Calculated properties

- PbSnS2(010) surface [C2/m], 10.3 Å film: r2SCAN average nearest-neighbor distance 2.673 Å, z_max − z_min of the slab's atomic positions 8.288 Å, minimum atomic pair distance r_min 2.471 Å